compound & symmetry & system & theory & result & lab value \\
\hline
Sn$_8$Ge(SCN)$_7$NSF$_8$ & Cm & spin polarization neglected & HSE06+D3 & computed E$_{gap}$ 3.03 eV & - \\
AgGeSiP$_3$ & Cc & - & DD-RSH-CAM with spin-orbit coupling & computed E$_{gap}$ 0.50 eV & - \\
HgSnAs2 & I-42d & (101) surface & r2SCAN+rVV10 & surface energy 0.52 J/m2 & - \\
SrBi2O6 & P-31m & - & QSGW with the vertex & bandgap E$_g$ (QSGW + vertex) 3.70 eV; minimum vertical gap E$_g$,dir at the vertex-corrected QSGW level 3.86 eV & optical gap 2.0 eV (diffuse reflectance) \\